monoclinic BiScO3(001) [P21/c], 3.8-Å-thick slab by HSE06 => computed band gap 5.14 eV
tetragonal Rh2IrTi3(110) [P4/mmm], 8.2-Å-thick slab by HSE06 => computed band gap 0.00 eV
rhombohedral Ni3Ba(11-20) [R-3m], 4.1-Å-thick slab by r²SCAN+rVV10 => computed band gap 0.00 eV
hexagonal BiSnSc4N2(11-20) [P-6m2], 8.3-Å-thick slab by LDA => computed band gap 0.00 eV